crystal; space group; system; theory; computed bandgap [eV]; experiment
GaAlB2As4; Amm2; -; DFT-HSE06; 1.28; -
NiMn; R3̄m; -; DFT (LDA); 0.00; NiMn (L1_0, P4/mmm): band gap = 0 eV (a metal, no gap)
Ca₃LaFe₄C₄; I4mm; biaxially strained by -1.5% in the (100) plane; DFT-r2SCAN; 0.00; -
Ti₂As; P4/nmm; -; optB86b-vdW; 0.00; -